Simulation summary

[r2SCAN meta-GGA] Ge2 Ir1(110) surface [Fm-3m], 8.4 Å thick layer: mean distance to the nearest neighbour = 2.511 Å, distance between the film's outermost nuclei = 6.188 Å, shortest distance between two atoms = 2.492 Å
[r2SCAN meta-GGA] FeN4 [P-1], (110) surface, 3.6 Å film: mean distance to the nearest neighbour = 1.295 Å, distance between the film's outermost nuclei = 5.403 Å, shortest distance between two atoms = 1.152 Å
[r2SCAN meta-GGA] In1 Sn2 Y2(100) surface [P4/mbm], 7.7 Å thick layer: mean distance to the nearest neighbour = 3.016 Å, distance between the film's outermost nuclei = 6.239 Å, shortest distance between two atoms = 2.895 Å
[DFT (PBEsol)] Co1 Pt2 Rh1(11-20) surface [R-3m], 9.4 Å thick layer: mean distance to the nearest neighbour = 2.543 Å, distance between the film's outermost nuclei = 7.947 Å, shortest distance between two atoms = 2.382 Å
[r2SCAN meta-GGA] BaPdAlSi2 [I-4m2], (100) surface, 6.4 Å film: mean distance to the nearest neighbour = 2.683 Å, distance between the film's outermost nuclei = 4.905 Å, shortest distance between two atoms = 2.439 Å
[r2SCAN meta-GGA] Al4 Sc1 Y5(110) surface [P4/mmm], 5.0 Å thick layer: mean distance to the nearest neighbour = 3.072 Å, distance between the film's outermost nuclei = 3.413 Å, shortest distance between two atoms = 3.055 Å
[r2SCAN meta-GGA] YbZnSn [P63mc], (10-10) surface, 8.0 Å film: mean distance to the nearest neighbour = 2.855 Å, distance between the film's outermost nuclei = 6.874 Å, shortest distance between two atoms = 2.737 Å
[r2SCAN meta-GGA] Al5 Ir6 Zr1(010) surface [Cmmm], 18.8 Å thick layer: mean distance to the nearest neighbour = 2.599 Å, distance between the film's outermost nuclei = 17.09 Å, shortest distance between two atoms = 2.556 Å
[DFT (PBEsol)] YAsS [Pnma], (010) surface, 5.7 Å film: mean distance to the nearest neighbour = 2.628 Å, distance between the film's outermost nuclei = 3.811 Å, shortest distance between two atoms = 2.569 Å
[DFT (PBEsol)] Fe5Pt3Pd2 [P4/mmm], (101) surface, 10.6 Å film: mean distance to the nearest neighbour = 2.534 Å, distance between the film's outermost nuclei = 10.02 Å, shortest distance between two atoms = 2.378 Å
[r2SCAN meta-GGA] ordered InP0.25As0.75(11-20) surface [R-3m], 5.9 Å thick layer: mean distance to the nearest neighbour = 2.749 Å, distance between the film's outermost nuclei = 3.966 Å, shortest distance between two atoms = 2.686 Å
[HSE06 hybrid DFT] In1 Lu1 O3(001) surface [Pnma], 10.8 Å thick layer: mean distance to the nearest neighbour = 2.129 Å, distance between the film's outermost nuclei = 9.648 Å, shortest distance between two atoms = 2.089 Å
[HSE06 hybrid DFT] RbLiCl2 [Cmcm], (100) surface, 10.2 Å film: mean distance to the nearest neighbour = 2.539 Å, distance between the film's outermost nuclei = 8.269 Å, shortest distance between two atoms = 2.215 Å
[DFT (PBEsol)] CuClI [P-1], (100) surface, 12.0 Å film: mean distance to the nearest neighbour = 2.345 Å, distance between the film's outermost nuclei = 10.81 Å, shortest distance between two atoms = 2.209 Å
[r2SCAN meta-GGA] La2NiRuO6 [P21/c], (010) surface, 8.5 Å film: mean distance to the nearest neighbour = 2.040 Å, distance between the film's outermost nuclei = 7.642 Å, shortest distance between two atoms = 1.871 Å
[DFT (PBEsol)] Ge1 Hf2 Mn3(10-10) surface [P63/mmc], 12.8 Å thick layer: mean distance to the nearest neighbour = 2.483 Å, distance between the film's outermost nuclei = 11.62 Å, shortest distance between two atoms = 2.038 Å